1. trigonal BeAl2CSi [P3m1], under an applied pressure of 3 GPa: DFT (LDA) calculated band gap 0.00 eV
2. Hf3ZrTa2N6 [C2]: PET-OMAD-S (machine-learned potential) (remark: without LO-TO splitting) ω_max(Γ) 650 cm⁻¹
3. trigonal SnSeTe [P3m1]: DFT-PBE electronic DOS in a window of about ±0.2 eV centered on the Fermi energy 0.516 states/eV per atom, average band velocity magnitude at E_F 7.210 10⁵ m/s
4. orthorhombic InGa3Sb4 [Pmm2], under +3.6% shear between [001] and [100]: SCAN calculated band gap 0.00 eV; vs lab value: unstrained Ga0.75In0.25Sb (alloy, F-43m): band gap = 0.5 eV (polycrystal, 300 K, electrical and optical)
5. BiScO3 [R3c]: hybrid DFT (HSE06) calculated band gap 4.22 eV
6. hexagonal Cr4ZnSnC2 [P-6m2], lattice parameters set to Cr4ZnGeC2 values: DFT (LDA) electronic DOS in a window of about ±0.2 eV centered on the Fermi energy 0.914 states/eV per atom, largest on-site spin moment 0.001 μB
7. orthorhombic Pb2TiSnO6 [Pmm2]: DFT-PBE average volume per atom 13.8 Å³ per atom
8. perovskite SrTaNO2 [I4/mcm], +4.5% (100) biaxial strain, out-of-plane dimension fixed: HSE06+D3(BJ) calculated band gap 1.85 eV; vs lab value: unstrained SrTaNO2 (I4/mcm): band gap = 2.1 eV